When silicon on the carbon site in Ti2CO in I41/amd (1 in every 8 substituted) is calculated with HSE06, the density of electronic states g(E) within roughly 0.4 eV on either side of the Fermi level is 0.281 states/eV per atom.

When Sn2Zn13Pt20Mg5 in P1 (large pair separation) is calculated with BEEF-vdW, the density of electronic states g(E) within roughly 0.4 eV on either side of the Fermi level is 0.229 states/eV per atom.

We ran HSE03 on phosphorus on the copper site in Cu3AsS4 in P-43m (1 in every 12 substituted) and found that its density of electronic states g(E) within roughly 0.4 eV on either side of the Fermi level is 0.240 states/eV per atom.

When PtMn3Nb2 in P63/mmc is calculated with HISS (remark: doubtful: it relaxed to a cell whose proportions differ from the given one's by over 8%), the density of electronic states g(E) within roughly 0.4 eV on either side of the Fermi level is 0.486 states/eV per atom.

When a neutral strontium antisite on the magnesium site in Mg2Sr6N in Fm-3m (supercell of 36 atoms) is calculated with OFR2, the density of electronic states g(E) within roughly 0.4 eV on either side of the Fermi level is 0.950 states/eV per atom.

We ran r2SCAN on molybdenum on the titanium site in Ni9Ti2Zr in C2/m (1 in every 6 substituted) and found that its density of electronic states g(E) within roughly 0.4 eV on either side of the Fermi level is 0.431 states/eV per atom.

When copper on the platinum site (4-fold site) in Al4AuPt3Y2 in P-4m2 (1 in every 12 substituted) is calculated with PBEsol, the density of electronic states g(E) within roughly 0.4 eV on either side of the Fermi level is 0.581 states/eV per atom.

When a neutral zinc antisite on the scandium site (next to 3 Sc, 1 Y and 12 Zn) in Zn8Sc3Y in P3m1 (supercell of 36 atoms) is calculated with LDA, the density of electronic states g(E) within roughly 0.4 eV on either side of the Fermi level is 0.738 states/eV per atom.

We ran r2SCAN+SOC on Hf3C2N in P-3m1 and found that its density of electronic states g(E) within roughly 0.4 eV on either side of the Fermi level is 0.145 states/eV per atom.

We ran vdW-DF3-opt2 on BiPd2Ba5 in Fmmm and found that its density of electronic states g(E) within roughly 0.4 eV on either side of the Fermi level is 0.837 states/eV per atom.

When iodine on the tellurium site in TiSTe in P2/m (1 in every 8 substituted) is calculated with optPBE-vdW, the density of electronic states g(E) within roughly 0.4 eV on either side of the Fermi level is 0.482 states/eV per atom.

We ran PBEsol on Ba4SbS2 in P21/m and found that its density of electronic states g(E) within roughly 0.4 eV on either side of the Fermi level is 0.571 states/eV per atom.

We ran mBEEF on antimony on the phosphorus site in Ti4CP2N in P-3m1 (1 in every 8 substituted) and found that its density of electronic states g(E) within roughly 0.4 eV on either side of the Fermi level is 0.412 states/eV per atom.

When Sb substituting for Te in ZrTe2 in C2/m (1 in 24) is calculated with r2SCAN+D3(BJ), the density of electronic states g(E) within roughly 0.4 eV on either side of the Fermi level is 0.244 states/eV per atom.

We ran PBEsol on a neutral N interstitial in La2Ag3Cu2 in C2/m (28-atom cell) and found that its density of electronic states g(E) within roughly 0.4 eV on either side of the Fermi level is 0.551 states/eV per atom.

We ran HSE06 on cesium on the barium site (next to 12 Ag and 6 Au) in Ag5Au5Ba2 in Pmmm (Cs doping level: 25%) and found that its density of electronic states g(E) within roughly 0.4 eV on either side of the Fermi level is 0.320 states/eV per atom.